Simulation summary

Rh5IrGa6 in Immm was studied in r2SCAN, where its ε_2^inter(0.5 eV) equals 18, its ε_2^inter(0.75 eV) equals 19, its ε_2^inter(1 eV) equals 21, its ε_2^inter(1.25 eV) equals 21, its ε_2^inter(1.5 eV) equals 17 and its ε_2^inter(2 eV) equals 15.
Within r2SCAN, CsCl-type ScPt is found to have an ε_2^inter(0.5 eV) of 4.0, an ε_2^inter(0.75 eV) of 2.4, an ε_2^inter(1 eV) of 8.8, an ε_2^inter(1.25 eV) of 7.3, an ε_2^inter(1.5 eV) of 6.4 and an ε_2^inter(2 eV) of 6.3.
BaAuIn4 in Cmcm, No. 63 was studied in r2SCAN, where its ε_2^inter(3 eV) equals 11 and its ε_2^inter(5 eV) equals 3.6.
Within r²SCAN+rVV10, SrPdSnSb in Cmcm, No. 63 is found to have an ε_2^inter(0.5 eV) of 41, an ε_2^inter(0.75 eV) of 35, an ε_2^inter(1 eV) of 33, an ε_2^inter(1.25 eV) of 22, an ε_2^inter(1.5 eV) of 16 and an ε_2^inter(2 eV) of 16.
Within r2SCAN, Y4GaGeN in Cmcm, No. 63 is found to have an ε_2^inter(0.5 eV) of 23, an ε_2^inter(0.75 eV) of 29, an ε_2^inter(1 eV) of 26, an ε_2^inter(1.25 eV) of 22, an ε_2^inter(1.5 eV) of 21 and an ε_2^inter(2 eV) of 14.
Within r2SCAN, IrPdGe2 in Pmc21, No. 26 is found to have an ε_2^inter(3 eV) of 16 and an ε_2^inter(5 eV) of 11.
ScGeSe in P4/nmm, No. 129 was studied in r2SCAN, where its ε_2^inter(3 eV) equals 17 and its ε_2^inter(5 eV) equals 10.
Within r2SCAN, 4H hexagonal perovskite BaRhO3 is found to have an ε_2^inter(3 eV) of 2.7 and an ε_2^inter(5 eV) of 5.5.
MnPd4PtP in P4/mmm, No. 123 was studied in r2SCAN, where its ε_2^inter(0.5 eV) equals 30, its ε_2^inter(0.75 eV) equals 32, its ε_2^inter(1 eV) equals 30, its ε_2^inter(1.25 eV) equals 31, its ε_2^inter(1.5 eV) equals 29 and its ε_2^inter(2 eV) equals 27.
Within r2SCAN, La2Pd3As in Fmmm, No. 69 is found to have an ε_2^inter(0.5 eV) of 41, an ε_2^inter(0.75 eV) of 29, an ε_2^inter(1 eV) of 25, an ε_2^inter(1.25 eV) of 27, an ε_2^inter(1.5 eV) of 21 and an ε_2^inter(2 eV) of 16.
Ca2PtSi2 in C2/m was studied in r2SCAN, where its ε_2^inter(0.5 eV) equals 36, its ε_2^inter(0.75 eV) equals 22, its ε_2^inter(1 eV) equals 14, its ε_2^inter(1.25 eV) equals 12, its ε_2^inter(1.5 eV) equals 11 and its ε_2^inter(2 eV) equals 12.
Within r2SCAN, Mg3Au4Ga in P4/mmm, No. 123 is found to have an ε_2^inter(3 eV) of 4.5 and an ε_2^inter(5 eV) of 2.7.
YAu8Al4 in I4/mmm, No. 139 was studied in r2SCAN, where its ε_2^inter(3 eV) equals 9.5 and its ε_2^inter(5 eV) equals 5.8.
Within r2SCAN, Ba4CuAg3 in Pmm2, No. 25 is found to have an ε_2^inter(0.5 eV) of 27, an ε_2^inter(0.75 eV) of 28, an ε_2^inter(1 eV) of 25, an ε_2^inter(1.25 eV) of 22, an ε_2^inter(1.5 eV) of 15 and an ε_2^inter(2 eV) of 8.1.
Au8InSi2 in C2/m, No. 12 was studied in r2SCAN, where its ε_2^inter(0.5 eV) equals 80, its ε_2^inter(0.75 eV) equals 70, its ε_2^inter(1 eV) equals 57, its ε_2^inter(1.25 eV) equals 41, its ε_2^inter(1.5 eV) equals 31 and its ε_2^inter(2 eV) equals 21.
Ca5Ag2Ge in I4/mcm was studied in r2SCAN, where its ε_2^inter(0.5 eV) equals 86, its ε_2^inter(0.75 eV) equals 46, its ε_2^inter(1 eV) equals 25, its ε_2^inter(1.25 eV) equals 16, its ε_2^inter(1.5 eV) equals 14 and its ε_2^inter(2 eV) equals 13.